Calculated properties

- BaCaTi2O6 (Pmm2), +4.5% uniaxial strain along [010], other dimensions held: r²SCAN (remark: doubtful) total energy per atom referenced to zero strain 19.76 meV/atom